DFT results

DFT (r2SCAN) run on Zn₅Mg₃Se₄Te₄ [Pm], substitutional Sb on the Te site (site 3 of 4), 1 in 8 finished: cell parameter a = 10.21 angstrom, b-axis length = 4.158 angstrom, length of lattice vector c = 10.22 angstrom, average bond length at the dopant site (4 nearest neighbors) = 2.647 angstrom, volume change per atom = -0.247 %
DFT (r2SCAN) run on GaAuPd₂Sc₄ [R3̄m], substitutional Sn on the Ga site, 1 in 4 finished: cell parameter a = 4.724 angstrom, length of lattice vector c = 23.30 angstrom, average bond length at the dopant site (14 nearest neighbors) = 3.103 angstrom, volume change per atom = 1.200 %